DFT results

[r2SCAN] Sc3B5C in P-62m, No. 189: density = 3.84 g/cm³, energy above competing phases = -3 meV/atom, cohesive energy = 6.48 eV/atom, states at Fermi level = 0.26 per eV per atom
[r2SCAN+U] Ba3Cr2O8 in C2/c (remark: the magnetic order is undecided): largest atomic moment = 0.77 μB, magnetisation = 0.00 T, lead of parallel spins over the best other order = -1 meV per magnetic atom
[r2SCAN] Zn4SnS6 in C222, No. 21: shear modulus = 30 GPa, Young's modulus = 75 GPa
[r2SCAN+rVV10] BaAg2SiTe4 (100) surface in I-42m, No. 121: ionization energy = 4.84 eV
[r2SCAN] pyrite-type germanium(IV) oxide (221) surface: surface energy = 1.07 J/m2
[HSE06] sodium orthophosphate (Na3PO4) in P-43n, No. 218: theoretical least direct gap = 5.68 eV
[r2SCAN] chalcopyrite BeGeP2: bulk modulus = 91 GPa
[r2SCAN, intrinsic part, bands filled at 300 K] MgIr2Sn2 in Pmmn, No. 59: spin Hall conductivity in r2SCAN = 574 ħ/e S/cm, spin Hall conductivity in r2SCAN with the spin along its own flow = 138 ħ/e S/cm
[r2SCAN] CaGeN2 in Pna2_1, No. 33: largest coupling of a longitudinal thickness vibration = 6.8 %, largest longitudinal piezoelectric strain coefficient = 13.9 pC/N, largest longitudinal piezoelectric stress coefficient = 1.32 C/m², largest transverse coefficient e31,f of a clamped film = 1.70 C/m², largest longitudinal piezoelectric voltage coefficient = 94.2 mV m/N, largest harvesting figure e31,f²/ε = 22.7 GPa
[r2SCAN] Si12BC11 in P3m1, No. 156: volume = 10.5 Å³/atom
[r2SCAN] Mn2FeGa (110) surface in Imm2, No. 44: work function = 4.17 eV
[r2SCAN+D4] 1T-TiSe2 in P-3m1: net magnetic moment = 0.00 μB/atom
[r2SCAN] BaSnGeAs2 in P4_2mc, No. 105, temperature: 300: lattice thermal conductivity along c at 300 K by the Boltzmann equation in r2SCAN = 0.84 W/(m K)
[r2SCAN+rVV10, for the best-conducting or the mean polarisation] Ba3LaZr2Ti2N8 in C2/m, No. 12: energy of the lowest plasmon for the best-conducting or the mean polarisation = 1.05 eV
[r2SCAN] Zr3TaC4 in Pm-3m, No. 221: root-mean-square Fermi velocity = 7.88 10⁵ m/s, plasma frequency along a = 5.03 eV, plasma frequency along b = 5.03 eV, plasma frequency along c = 5.03 eV
[r2SCAN+U] Ra2CaWO6 in Fm-3m, No. 225: theoretical band gap = 3.38 eV
[r2SCAN] Ti5B6 in Cmmm, No. 65: shear modulus = 217.8 GPa, Young's modulus = 495 GPa
[r2SCAN+U] gallium orthovanadate (GaVO4) in Cmcm, No. 63: electronic permittivity = 4.14, lowest optical vibration = 158 cm⁻¹, highest vibration at Γ, with the longitudinal shift = 1032 cm⁻¹, largest principal refractive index = 2.08, largest principal Born charge of V = 4.16 e
[r2SCAN] Ta5Re4Ni in P4/m: net magnetic moment = 0.00 μB/atom
[r2SCAN, from the optical spectrum] Ba4O3 in R-3m, No. 166: plasma energy of the free electrons = 2.39 eV
[revTPSS] InTi2O5 in P2/m, No. 10: volume = 13.3 Å³/atom
[r2SCAN] ScW4C5 in P63/mmc: ratio of the second-greatest to the greatest of the three principal plasma energies = 1, share of sunlight that a flat surface absorbs = 57 %, transmittance of daylight through a film 10 nm thick = 35 %, plasmonic quality −ε1/ε2 at 633 nm = 0.00, reflectance at 633 nm = 37 %, contrast of the reflectance between polarisations at 633 nm = 1 points
[r2SCAN] TiSn2O4 in P4_2/mbc, No. 135: volume = 15.4 Å³/atom
[Boltzmann equation in the hybrid HSE06] Zn3HfNbN5 in P21, temperature: 300: mean lattice thermal conductivity at 300 K by the Boltzmann equation in HSE06 = 14.67 W/(m K), lattice thermal conductivity in HSE06 at 300 K in the worst direction = 12.9 W/(m K), ratio of the best direction's lattice thermal conductivity to the worst's at 300 K by the Boltzmann equation in HSE06 = 1.24, mean width of the phonons, as a share of their frequency, at 300 K by the Boltzmann equation in HSE06 = 1.11 %, share of the lattice thermal conductivity that is tunnelling between modes at 300 K by the Boltzmann equation in HSE06 = 1.73 %